First-principles data

compound, system, functional, remark, initial-state In 1s core-level binding energy shift relative to the In average in the defect-free film [eV], defect-induced initial-state shift in the In 1s binding energy of the same atom [eV]
amorphous InGaO_x (In/Ga = 2/1), "In atom (bonded to 5 O; to 6 O without the defect; 3.96 Å from the defect) at an O vacancy holding one H (charge -1; as H on metal; the missing O was bonded to 2 In and 1 Ga; nearest metals In at 1.6 Å, Ga at 1.8 Å, In at 2.2 Å, In at 3.5 Å and In at 3.5 Å)", r²SCAN, "not checked against measurements; a learned potential made the glass; it may ionize in a larger cell; metals trap two of the electrons, and in HSE06 such forms are almost never as stable as charge +1; without the cell's charged background, about 0.2 eV higher per unit of positive charge; with the core hole its sign may differ", 0.15, 0.31
amorphous In-Ga-Zn-O (In:Ga:Zn = 2:1:3), "In atom (neighbours O at 2.05, 2.17, 2.20, 2.22 and 2.26 Å; nearest metal Zn at 3.29 Å; 2.57 Å from the defect) at interstitial H (charge +1; as a hydroxyl; nearest metals In at 2.5 Å, In at 2.6 Å, Ga at 2.6 Å, Zn at 2.7 Å and In at 2.7 Å)", r²SCAN, "not checked against measurements; a learned potential made the glass; without the cell's charged background, about 0.2 eV higher per unit of positive charge; with the core hole its sign may differ", 0.43, 0.25
amorphous In-Ga-Zn-O (In:Ga:Zn = 2:1:1), "In atom (bonded to 6 O; 3.85 Å from the defect) (the higher in shift of 2 such) at an O vacancy holding two H (charge 0; as two H on metals; the missing O was bonded to 3 In; nearest metals In at 1.9 Å, In at 2.1 Å, In at 2.3 Å, In at 3.1 Å and Ga at 3.4 Å)", r²SCAN, not checked against measurements; a learned potential made the glass; with the core hole its sign may differ, -0.08, -0.08
amorphous InZnO_x (In/Zn = 1/5), "In atom (bonded to 6 O; 3.20 Å from the defect) at interstitial H (charge +1; as a hydroxyl; nearest metals Zn at 2.3 Å, Zn at 2.4 Å, Zn at 2.5 Å, Zn at 2.6 Å and Zn at 3.1 Å)", r²SCAN, "not checked against measurements; a learned potential made the glass; without the cell's charged background, about 0.2 eV higher per unit of positive charge; with the core hole its sign may differ", 0.10, -0.12
amorphous In-Ga-Zn-O (In:Ga:Zn = 5:1:3), "In atom (bonded to 5 O; 2.83 Å from the defect) at an O vacancy holding one H (charge -1; as H on metal; the missing O was bonded to 2 In and 2 Zn; nearest metals In at 1.7 Å, In at 2.0 Å, Zn at 2.3 Å, Zn at 2.9 Å and Ga at 3.6 Å)", r²SCAN, "not checked against measurements; a learned potential made the glass; it may ionize in a larger cell; metals trap two of the electrons, and in HSE06 such forms are almost never as stable as charge +1; without the cell's charged background, about 0.2 eV higher per unit of positive charge; with the core hole its sign may differ", 0.27, 0.10
amorphous In-Ga-Zn-O (In:Ga:Zn = 3:2:1), "In atom (bonded to 5 O; 3.62 Å from the defect) at an O vacancy (charge 0; the missing O was bonded to 1 In, 1 Ga and 1 Zn; nearest metals Zn at 1.5 Å, Ga at 1.7 Å, In at 2.5 Å, In at 3.1 Å and Ga at 3.4 Å)", r²SCAN, not checked against measurements; a learned potential made the glass; with the core hole its sign may differ, 0.18, 0.02
amorphous In-Ga-Zn oxide (In:Ga:Zn = 1:1:2), "In atom (bonded to 6 O; 3.71 Å from the defect) at interstitial H (charge -1; as a hydroxyl; nearest metals Zn at 2.2 Å, In at 2.4 Å, Zn at 2.4 Å, Zn at 2.7 Å and Zn at 3.0 Å)", r²SCAN, "not checked against measurements; a learned potential made the glass; it may ionize in a larger cell; metals trap two of the electrons, and in HSE06 such forms are almost never as stable as charge +1; without the cell's charged background, about 0.2 eV higher per unit of positive charge; with the core hole its sign may differ", -0.56, -0.14
amorphous InZnO_x (In/Zn = 2/1), "In atom (bonded to 6 O; 2.88 Å from the defect) at interstitial H (charge +1; as a hydroxyl; nearest metals Zn at 2.4 Å, Zn at 2.6 Å, In at 2.7 Å, In at 2.9 Å and In at 2.9 Å)", r²SCAN, "not checked against measurements; a learned potential made the glass; without the cell's charged background, about 0.2 eV higher per unit of positive charge; with the core hole its sign may differ", 0.52, 0.34
amorphous In-Ga-Zn-O (In:Ga:Zn = 10:1:1), "In atom (bonded to 5 O; 3.41 Å from the defect) at interstitial H (charge -1; as a hydroxyl; nearest metals In at 2.4 Å, In at 2.7 Å, In at 2.8 Å, Ga at 2.9 Å and In at 3.4 Å)", r²SCAN, "not checked against measurements; a learned potential made the glass; the structure isn't a minimum in HSE06; it may ionize in a larger cell; metals trap two of the electrons, and in HSE06 such forms are almost never as stable as charge +1; includes a lasting rearrangement of the glass; without the cell's charged background, about 0.2 eV higher per unit of positive charge; with the core hole its sign may differ", 0.07, -0.01
amorphous In-Ga-Zn-O (In:Ga:Zn = 2:3:1), "In atom (bonded to 4 O; to 5 O without the defect; 3.08 Å from the defect) at interstitial H (charge -1; as a hydroxyl; nearest metals Ga at 2.4 Å, Ga at 2.5 Å, In at 2.6 Å, Ga at 2.7 Å and In at 2.9 Å)", r²SCAN, "not checked against measurements; a learned potential made the glass; it may ionize in a larger cell; metals trap two of the electrons, and in HSE06 such forms are almost never as stable as charge +1; without the cell's charged background, about 0.2 eV higher per unit of positive charge; with the core hole its sign may differ", -0.22, 0.07
amorphous InGaO_x (In/Ga = 1/5), "In atom (bonded to 6 O; 3.66 Å from the defect) at an O vacancy (charge 0; the missing O was bonded to 1 In and 2 Ga; nearest metals Ga at 1.3 Å, Ga at 1.4 Å, In at 2.6 Å, Ga at 3.3 Å and In at 3.7 Å)", r²SCAN, not checked against measurements; a learned potential made the glass; with the core hole its sign may differ, -0.27, 0.04
amorphous In-Ga-Zn-O (In:Ga:Zn = 3:1:2), "In atom (bonded to 5 O; 3.87 Å from the defect) at interstitial H (charge +1; as a hydroxyl; nearest metals Zn at 2.4 Å, In at 2.5 Å, Zn at 2.7 Å, In at 2.8 Å and Ga at 2.8 Å)", r²SCAN, "not checked against measurements; a learned potential made the glass; without the cell's charged background, about 0.2 eV higher per unit of positive charge; with the core hole its sign may differ", 0.15, 0.09